{"compound": "h-BN", "system": "nitrogen on the boron site adjacent to interstitial hydrogen (N_B–Hᵢ), at the measured lattice, charge -2, spin 1/2, about C1 symmetry, nucleus: B with 3 N at 1.43 to 1.44 Å, 2.39 Å from the atom with the most spin", "method": "PBEsol on HSE06 geometries", "isotropic ¹¹B hyperfine coupling a [MHz]": 28.7, "axial ¹¹B hyperfine coupling b (A∥ = a + 2b) [MHz]": 5.36, "quadrupole coupling eQVzz/h of ¹¹B [MHz]": 3.77, "net spin on the atom (in its Voronoi cell) [electrons]": 0.025}
{"compound": "4H-SiC", "space_group": "P63mc", "system": "B on Si's site next to Mg on Si's site, 4H polytype, charge +1, spin 1, on the quasi-cubic site of Si and the quasi-cubic site of Si, about C1 symmetry, nucleus: B with 4 C at 1.62 to 1.82 Å, part of the defect, 3.62 Å from the atom with the most spin", "method": "HSE06", "remark": "in a test radical the isotropic part was over 25% off the all-electron value", "isotropic ¹¹B hyperfine coupling a [MHz]": -0.63, "axial ¹¹B hyperfine coupling b (A∥ = a + 2b) [MHz]": 0.15}
{"compound": "w-AlN", "system": "boron-for-aluminum substitution adjacent to a boron-for-aluminum substitution (B_Al–B_Al), charge -1, spin 1/2, about C1 symmetry, nucleus: B with 3 N at 1.58 to 1.59 Å, part of the defect and with the most spin", "method": "DD-PBE0 on HSE06 geometries", "remark": "this charge is never the stable one", "isotropic ¹¹B hyperfine coupling a [MHz]": 93.6, "axial ¹¹B hyperfine coupling b (A∥ = a + 2b) [MHz]": 32.8, "quadrupole coupling eQVzz/h of ¹¹B [MHz]": 0.20, "net spin on the atom (in its Voronoi cell) [electrons]": 0.473}
{"compound": "periclase (MgO)", "system": "boron-for-magnesium substitution adjacent to a fluorine-for-oxygen substitution (B_Mg–F_O), charge -1, spin 1/2, about Cs symmetry, nucleus: B with 1 O at 1.41 Å and 3 Mg at 2.25 to 2.50 Å, part of the defect and with the most spin", "method": "HSE06", "remark": "in a test radical the isotropic part was over 25% off the all-electron value", "isotropic ¹¹B hyperfine coupling a [MHz]": 228, "axial ¹¹B hyperfine coupling b (A∥ = a + 2b) [MHz]": 42.7}
{"compound": "HfSiO4", "space_group": "I41/amd", "system": "B on Si's site next to Ti on Hf's site, charge 0, spin 1/2, about Cs symmetry, nucleus: B with 3 O at 1.40 Å, part of the defect, 2.27 Å from the atom with the most spin", "method": "PBEsol on HSE06 geometries", "remark": "a lower, rearranged state exists", "isotropic ¹¹B hyperfine coupling a [MHz]": -1.51, "axial ¹¹B hyperfine coupling b (A∥ = a + 2b) [MHz]": 1.16, "quadrupole coupling eQVzz/h of ¹¹B [MHz]": 3.12, "net spin on the atom (in its Voronoi cell) [electrons]": -0.004}